crystal, space group, system, functional, calculated energy gap [eV]
Hf₇AlN₂, Fm3̄m, fixed Ti₇AlN₂ cell, HSE06, 0.0